DFT results

PBEsol run on trigonal InGa2P3 [P3m1], +1% biaxial strain in the (0001) plane finished: volume = 22.1 Å^3/atom
PBEsol run on tetragonal ordered Ba0.5Sr0.5TiO3 [P4/mmm], P4/mmm order with 67% unlike pairs finished: calculated band gap = 1.76 eV [experimental value: Ba0.5Sr0.5TiO3 (alloy, Pm-3m): optical gap = 3.05 eV (film, spin-coated at 5500 rpm on Si, annealed at 850 C, Tauc plot from reflectance)]